crystal & symmetry & case & method & theoretical smallest valence-to-conduction band gap at the same k-point [eV] \\
\hline
ordered AlP₀.₈Sb₀.₂ & #44 & - & LMBJ & 1.152 \\
Zn2Cd2SeTe3 & C2 & on the lattice of Zn2Cd2STe3 & r2SCAN0 & 2.709 \\